Calculated properties

trigonal Li2CeN2 (#164) by r2SCAN → largest eigenvalue of κ_lat (r2SCAN, phonon BTE, T = 300 K) 8.52 W m⁻¹ K⁻¹